First-principles data

LAK on r²SCAN geometries gives an O atom (bonded to 1 In and 2 Ga; to 2 In and 2 Ga without the defect; 3.88 Å from the defect) at interstitial H (charge -1; as a hydroxyl; nearest metals In at 2.5 Å, In at 2.7 Å, Zn at 2.8 Å, In at 2.8 Å and In at 3.1 Å) in InGaZnO₄ (amorphous, low density, 5.24 g/cm³) (remark: such values missed their lab check; a learned potential made the glass; metals trap two of the electrons, and in HSE06 such forms are almost never as stable as charge +1; includes a lasting rearrangement of the glass) a quadrupole coupling C_Q of ¹⁷O of 5.25 MHz.
one-shot HSE06 on r²SCAN+rVV10 orbitals and geometries gives a free-standing (101) film of 8 cation layers cut from polar orthorhombic (Pca21) Hf0.5Zr0.5O2 (polar axis c, Hf and Zr in alternate planes, with 3 H2O taken up on each face per 37 Å² cell) (remark: the same calculation in r2SCAN+rVV10 missed its lab check; includes the effect of the field from its faces' net charge; it may have no barrier to the lower form; only metastable) an energy change from the bare film (per H2O taken up, negative if favorable) of -1.276 eV.